[HSE06] O vacancy near the interface of orthorhombic Hf₀.₅Zr₀.₅O₂(100) on amorphous SiO₂, mixed Hf/Si coordination (1 Hf, 1 Si), 0.6 Å inside a-SiO₂ from interface 1 (remark: one site in one model; one charge is only metastable; includes a wider rearrangement of the stack; not converged with the cell's size; this method missed its lab check; includes rebonding): vertical level above valence band of orthorhombic Hf0.5Zr0.5O2 (charge +1 to +2) = 0.77 eV, relaxation energy after the vertical transition (charge +1 to +2) = 4.83 eV, mass-weighted displacement ΔQ between the charge states (+2/+1) = 19.9 amu^½ Å
[r2SCAN] amorphous InGaZnO4, O atom (bonded to 1 In, 1 Ga and 1 Zn; 3.46 Å from the defect) at interstitial H (charge -1; as a hydroxyl; nearest metals Zn at 2.4 Å, Ga at 2.6 Å, In at 2.6 Å, In at 2.9 Å and Zn at 3.2 Å) (remark: such values missed their lab check; a learned potential made the glass; it may ionize in a larger cell; metals trap two of the electrons, and in HSE06 such forms are almost never as stable as charge +1; includes a lasting rearrangement of the glass): quadrupole coupling C_Q of ¹⁷O = 5.66 MHz, field-gradient asymmetry η = 0.23
[r²SCAN+rVV10] (0001)-oriented wurtzite Al₀.₆₇Sc₀.₃₃N between short-circuited titanium-terminated TiN(111) electrodes, 8 cation planes thick, ordered alloy with zigzag chains of the rarer cation, at +2% biaxial strain, rock-salt TiN strained to fit the film, abrupt single-domain model, at the interface that the polarization points away from (remark: not checked against measurements): areal density of contacts from the film's Sc to the electrode's Ti = 13.9 per nm², shortest length of contacts from the film's Sc to the electrode's Ti = 2.67 Å, mean length of contacts from the film's Sc to the electrode's Ti = 3.18 Å
[r2SCAN] CsCl-structured IrAl(110) with a thin SiC capping layer made by melt-quenching, layer with 43 atoms nm⁻², mean of 2 structures, cell cross-section 101 Å² (remark: not checked against measurements; a learned potential made the layer; a wider cell would probably scatter more): fraction of reflected electrons that keep their in-plane wavevector = 0.86, fraction of electrons reflected into another band = 0.08
[DD-RSH-CAM] 3C-SiC (space group F4̄3m, No. 216), Ag incorporated on the C sublattice (Ag_C) (remark: less sure for a partly filled d or f shell): transition level above valence band (+3/+2) = 1.29 eV, transition level below conduction band (+3/+2) = 1.16 eV, transition level above valence band (+2/+1) = 1.76 eV, transition level below conduction band (+2/+1) = 0.68 eV
[r²SCAN+rVV10] freestanding (100)-oriented tetragonal HfO₂ (P42/nmc) thin film with a thickness of 8 cation layers, H₂O adsorbed on both surfaces at 4 per 37 Å² each, indexed to lattice parameters 3.6, 3.6 and 5.2 Å (remark: this method missed its lab check; it may have no barrier to the lower form; only metastable): surface energy (mean of both faces, relative to the crystal and free H2O at 0 K) = -0.52 J/m2
[r²SCAN+rVV10] clean 2×1-reconstructed Si(001) surface, band of the antisymmetric Si-H stretch of SiH2 bonded to Ge and Si (mixed with the Si-H stretch of SiH2 bonded to Si; one mode per cell) at the reacting site after the step Si2H6(g) → Si2H5* + H* (at the two atoms of one dimer (bare Si and bare Ge)), computational cell 2.4 nm² in area (remark: not checked against measurements; this method's intensities are noisy on Si and Ge, and weak ones by twofold or more; the product may have lower forms): infrared intensity (per cell, field normal to the surface) = 1.8 km/mol
[r²SCAN-D4//ωB97X-D3(BJ)] gaseous C2F5COF, name: pentafluoropropionyl fluoride: adiabatic ionization energy = 11.56 eV
[RPBE//rev-vdW-DF2] SiBr₄ adsorbed on tetragonal MoSi₂(110) with mixed Mo/Si termination (remark: the same calculation in rev-vdW-DF2 missed its lab check on binding energies): harmonic free energy of adsorption at 10 Pa (200 °C) = 0.29 eV, harmonic free energy of adsorption at 10 Pa (300 °C) = 0.53 eV, harmonic free energy of adsorption at 10 Pa (400 °C) = 0.77 eV
[rev-vdW-DF2] HfCl4 adsorbed on Si-terminated HfSi(210) (axes b < c < a): zero-point energy change on adsorption = 0.03 eV, net Bader charge on the adsorbate = -0.67 e, work function change on adsorption (one adsorbate per 1.07 nm²) = 0.71 eV, highest harmonic wavenumber of the adsorbate = 337 cm-1
[ωB97M-V//PBE0-D3(BJ)] gas-phase reaction GaH3(OH2) → GaH3 + H2O (remark: this method missed its lab check): bond dissociation enthalpy at 298 K = 47.1 kJ/mol, Gibbs energy of reaction at 298 K and 1 bar = 14 kJ/mol, Gibbs energy of reaction at 500 K and 1 bar = -8 kJ/mol, Gibbs energy of reaction at 700 K and 1 bar = -30 kJ/mol
[PBEsol] perovskite-phase SrTiO₃ with 1 gallium and 1 tantalum co-substituted for titanium in every 8 formula units, lowest arrangement found, stress-free, space group R3, pseudocubic axes a ≤ b ≤ c, single domain at 0 K and fixed strain (remark: the same calculation in r2SCAN+rVV10 missed its lab check; functionals disagree on whether it's polar; seems to include a switch that may be irreversible; the cell is polar, so this may be a frozen ferroelectric's response; omits the quantum motion that keeps real SrTiO3 non-polar): permittivity between fields of ±1 MV/cm (along c) = 182, polarization induced by 1 MV/cm (along c, in the stiffer sense) = 7.93 μC/cm², energy density stored at 1 MV/cm (along c, in the stiffer sense) = 3.44 J/cm³, polarization induced by 1 MV/cm (along c, in the softer sense) = 24.19 μC/cm², energy density stored at 1 MV/cm (along c, in the softer sense) = 3.52 J/cm³
[rev-vdW-DF2] cyclo[C(CH₂CH₃)CH₂CH₂CHCH]/NiSi₂(111) adsorption system (Si-terminated surface): shortest bond from adsorbate C to surface Si = 1.94 Å, longest C-C bond length within the adsorbate = 1.55 Å
[PW6B95-D3(BJ)//ωB97X-D3(BJ)] gas-phase reaction Hf(CH3O)3Cp + Si(OH)(NH2)3 → Hf(OSi(NH2)3)(CH3O)2Cp + CH3OH, second reactant: a molecular model of a silanol on nitride; surface modeled: silicon nitride (remark: not checked against measurements): reaction enthalpy at 298 K = -22.2 kJ/mol
[RPBE at r²SCAN's lattice] ordered Hf₀.₅Zr₀.₅O₂ (space group Pc, No. 7), H–Y complex (Hᵢ–Y_Zr), polar orthorhombic phase, Hf and Zr in alternate (001) planes, charge -2, C1 symmetry, local vibrational mode: the 3rd highest of 3: harmonic wavenumber (96-site cell, one k-point) = 1072 cm-1
[r²SCAN-D4//PBE0-D3(BJ)] gas-phase reaction Si(NH2)4 → Si(NH2)3 + NH2 (remark: not checked against measurements): bond dissociation enthalpy at 298 K = 445.2 kJ/mol
[PBEsol] TaN (space group Fm-3m), randomly placed Ta vacancies, 2.9 per 100 lattice sites, or 6% of the Ta sites (remark: the perfect host distorts too): typical distance from Ta to the nearest Ta = 2.85 Å, typical distance from Ta to the nearest N = 2.14 Å, typical distance from N to the nearest N = 2.89 Å
[r²SCAN+rVV10] MeSH adsorbed on Si0.5Ge0.5(100)-(2×1), with one H on each dimer atom, molecularly adsorbed at 0.82 per nm² (remark: one random arrangement of the alloy): shortest nonbonded distance from adsorbate S to surface H = 3.04 Å, largest change in C-H bond length on adsorption = 0.003 Å, largest change in S-C bond length on adsorption = -0.003 Å, largest change in S-H bond length on adsorption = 0.001 Å
[HSE06 on r²SCAN geometries] 4H-SiC (space group P6₃mc) with 1.56% of the C atoms replaced by P (7.6×10²⁰ cm⁻³), ordered array of neutral impurities on hexagonal (h) sites, 4 nearest-neighbor Si, pure host's r2SCAN lattice, local symmetry 3m, spin-orbit coupling neglected (remark: not checked against measurements; another form is close in energy, and other methods may prefer it): Fermi level above the conduction band edge = 0.302 eV
[HSE06 (relaxed in HSE06)] substitutional F at the O site in a-InGaZnO with In:Ga:Zn = 3:1:1, O site, original bond lengths 1.91 Å (Zn), 2.02 Å (In), 2.03 Å (In) (remark: a learned potential made the glass; not checked against measurements; one site in one model): reaction energy of filling the O vacancy (negative if favourable) (from ½F2, charge 0 when empty and +1 when filled, Fermi level at the conduction band minimum) = -3.72 eV
[optB86b-vdW on r²SCAN geometries] HfB₂ (space group P6/mmm, No. 191), Ru diffusion by exchange with a vacancy, occupying the Hf lattice site, associated with a missing Hf atom (remark: not checked against measurements; a lower path may be missing; activation energies built on it missed their lab check): migration barrier (within the (001) plane) = 5.44 eV, top of the highest hop in which the guest moves (above the lowest guest-vacancy pair) = 4.06 eV
[transition-state theory on ωB97M-V//r²SCAN+rVV10] non-crystalline SiO₂ with 4.1 surface OH groups per square nanometer, reaction O-H* + Ru(dmpd)2 → O-Ru(dmpd)* + Hdmpd (Ru(dmpd)2 = bis(2,4-dimethylpentadienyl)ruthenium) at a full inhibitor layer of (dimethylamino)trimethylsilane (bound by SiMe3(NMe2) + H* → SiC3H9* + C2H7N; 2.8 per nm²), cell footprint 1.45 nm², gas pressure set to 10 Pa (remark: not checked against measurements; from a constrained structure, not a true saddle; one patch of a glass that a learned potential made; the slab has a lower form; with estimated vibrations): Arrhenius activation energy of the reaction from the adsorbed state (250 °C) = 3.11 eV, log10 of the rate constant of the reaction from the adsorbed state in s⁻¹ (250 °C) = -16.4, log10 of the reaction probability per collision (250 °C) = -29.6
[transition-state theory on r²SCAN-D4//PBE0-D3(BJ)] gas-phase reaction Si(OMe)4 → SiH(OMe)3 + HCHO (remark: not checked against measurements): log10 of the high-pressure rate constant in s⁻¹ (200 °C) = -21.1, log10 of the high-pressure rate constant in s⁻¹ (300 °C) = -15.0, log10 of the high-pressure rate constant in s⁻¹ (400 °C) = -10.8
[ωB97M-V/SMD//B3LYP-D4] aqueous-phase silicon–nitrogen bond hydrolysis assisted by HF in silicon nitride modeled as the Si(NH₂)₂(OH)-NHSiH₃ cluster, associative attack at 1 molar etchant, with 3 more water molecules included explicitly (remark: this method missed its lab check; probably overstates the barrier, as another protonated group would leave first; ωB97M-V's Si-N barriers are far below those from measured etch rates): gas-phase electronic part of the Gibbs energy barrier at 25 °C = 44.1 kJ/mol, continuum solvation part of the Gibbs energy barrier at 25 °C = 20.7 kJ/mol, zero-point part of the Gibbs energy barrier at 25 °C = -12.0 kJ/mol, thermal enthalpy part of the Gibbs energy barrier at 25 °C = -3.9 kJ/mol, entropic (-TΔS) part of the Gibbs energy barrier at 25 °C = 9.0 kJ/mol
[r²SCAN+rVV10//rev-vdW-DF2] SiH4 adsorbed on Ni/Si-terminated NiSi(111) precovered with 0.6 iPr-dad per nm², 1.54 nm² cell, iPr-dad: 1,4-diisopropyl-1,4-diazabutadiene (remark: the same calculation in rev-vdW-DF2 missed its lab check on clean surfaces): adsorption energy (negative if bound) = -0.29 eV
[HSE06 on r²SCAN geometries] amorphous In-Ga-Zn-O (In:Ga:Zn = 5:1:3), In atom (bonded to 5 O; 3.77 Å from the defect) at interstitial H (charge -1; as H on metal; nearest metals Zn at 1.7 Å, Ga at 1.7 Å, Zn at 2.8 Å, Zn at 2.9 Å and Ga at 3.1 Å) (remark: such values missed their lab check, which had only other elements; a learned potential made the glass; usually not the lowest form at this charge; includes a lasting rearrangement of the glass): quadrupole coupling C_Q of ¹¹⁵In = -429 MHz
[ωB97M-V/SMD//B3LYP-D4] Ge-H oxidation of Ge(GeH₃)(OH)₂-H (Ge cluster model) by H₂O₂(aq), one-step oxidation, [etchant] = 1 M, 3 extra explicit H2O (remark: this method missed its lab check; probably too high, as this functional overestimates saddles with a long O-O bond): Gibbs energy of the transition state relative to the separated reactants (Ge-O forms, H-O forms, Ge-H breaks, O-O breaks and 4 H transfers, 25 °C) = 161.9 kJ/mol
[r2SCAN] amorphous In-Zn-O with In:Zn = 2:1, In atom (bonded to 6 O; 3.61 Å from the defect) at interstitial H (charge +1; as a hydroxyl; nearest metals In at 2.6 Å, Zn at 2.6 Å, In at 2.7 Å, In at 3.1 Å and In at 3.2 Å) (remark: not checked against measurements; a learned potential made the glass; includes a lasting rearrangement of the glass; without the cell's charged background, about 0.2 eV higher per unit of positive charge; with the core hole its sign may differ): initial-state In 1s binding-energy shift (relative to its element's mean in the defect-free film) = 0.44 eV, initial-state In 1s binding-energy shift (relative to the same atom without the defect) = 0.05 eV
[r²SCAN-D4//ωB97X-D3(BJ)] F-loss channel forming SiCl₂I⁻ in DEA to gaseous SiFCl₂I (remark: not checked against measurements): thermochemical threshold energy at 0 K = 3.42 eV
[ωB97M-V//ωB97X-D3(BJ)] gaseous Si(OMe)3(O2CH), name: (formato)trimethoxysilane (remark: not checked against measurements): vertical ionization energy = 10.68 eV, adiabatic ionization energy = 9.66 eV
[r2SCAN] P21/c phase of ZrO₂, lattice-matched to the polar phase's (111) plane under +3% biaxial strain, in its own preferred orientation by energy (remark: not checked against measurements): shortest edge of the pseudocubic cell = 5.010 Å, middle edge of the pseudocubic cell = 5.181 Å, longest edge of the pseudocubic cell = 5.372 Å
[HSE06 + one-dimensional multiphonon theory] GaN, Ru interstitial (Ruᵢ), total magnetization (μB): 1 for q = +1, 0 for q = 0, metastable minimum for q = 0 (remark: one charge is never the lowest (negative U); one charge would lose its carrier to a band; the carrier changes its orbital on the way; other routes probably dominate; such values missed their lab check badly, and real capture can be far faster): direct multiphonon capture cross-section at 300 K (electron capture at charge +1) = 2.4e-19 cm², direct multiphonon capture cross-section at 150 K (electron capture at charge +1) = 2.5e-24 cm², direct multiphonon capture cross-section at 450 K (electron capture at charge +1) = 1.1e-17 cm², direct multiphonon capture coefficient at 300 K (electron capture at charge +1) = 6.1e-12 cm³/s, activation energy of the capture cross-section near 300 K (electron capture at charge +1) = 0.30 eV